When the gas-phase dissociative electron attachment e⁻ + GaH2(OtBu) → GaH2⁻ + OtBu is calculated with r2SCAN-D4//ωB97X-D3(BJ) (remark: not checked against measurements), the 0 K thermochemical threshold energy is 2.77 eV. We ran B2GP-PLYP-D3(BJ)//ωB97X-D3(BJ) on the gas-phase ion-pair formation e⁻ + Bi(SH) → Bi⁺ + SH⁻ + e⁻ (remark: not checked against measurements; an atom's spin-orbit lowering may be too small) and found that its 0 K thermochemical threshold energy is 7.32 eV. We ran ωB97M-V//ωB97X-D3(BJ) on dissociative electron attachment to gas-phase Mo(CO)4(OH2) producing Mo(CO)3(OH2)⁻ and CO (remark: not checked against measurements) and found that its 0 K thermochemical threshold energy is 0.68 eV. When the gas-phase dissociative ionization e⁻ + C3H8 → iPr + H⁺ + 2 e⁻ (parent molecule: propane) is calculated with r2SCAN-D4//ωB97X-D3(BJ), the 0 K thermochemical threshold energy is 17.49 eV. When the gas-phase dissociative ionization e⁻ + GeH3(iPr) → GeH2(iPr)⁺ + H + 2 e⁻ is calculated with B2GP-PLYP-D3(BJ)//ωB97X-D3(BJ) (remark: not checked against measurements), the 0 K thermochemical threshold energy is 10.57 eV. We ran PBE0-D3(BJ)//ωB97X-D3(BJ) on the gas-phase dissociative ionization e⁻ + nBuOH → CH3CH2CH2CH2O⁺ (rearranged) + H + 2 e⁻ (parent molecule: 1-butanol) and found that its 0 K thermochemical threshold energy is 10.30 eV. When the gas-phase dissociative ionization e⁻ + GeH(OH)3 → Ge(OH)3⁺ + H + 2 e⁻ is calculated with r2SCAN-D4//ωB97X-D3(BJ) (remark: not checked against measurements), the 0 K thermochemical threshold energy is 11.13 eV. We ran ωB97M-V//ωB97X-D3(BJ) on electron ionization of gaseous Cu(CO)2 with neutral loss of Cu(CO) to leave CO⁺ and 2 free electrons (remark: not checked against measurements) and found that its 0 K thermochemical threshold energy is 15.21 eV. We ran r2SCAN-D4//ωB97X-D3(BJ) on the gas-phase ion-pair process e⁻ + C6F12O → (CF3)2CFCO⁺ + C2F5⁻ + e⁻ (parent molecule: perfluoro(2-methyl-3-pentanone)) (remark: not checked against measurements) and found that its 0 K thermochemical threshold energy is 9.94 eV. When dissociative electron capture by TiF yielding Ti⁻ + F in the gas phase is calculated with ωB97M-V//ωB97X-D3(BJ) (remark: not checked against measurements), the 0 K thermochemical threshold energy is 5.68 eV. We ran ωB97M-V//ωB97X-D3(BJ) on the gas-phase dissociative ionization e⁻ + ZrCpH2 → ZrCpH + H⁺ + 2 e⁻ (remark: not checked against measurements) and found that its 0 K thermochemical threshold energy is 16.49 eV. When the gas-phase dissociative electron attachment e⁻ + AlH2(SMe) → AlH(SMe) + H⁻ is calculated with ωB97M-V//ωB97X-D3(BJ) (remark: not checked against measurements), the 0 K thermochemical threshold energy is 2.87 eV.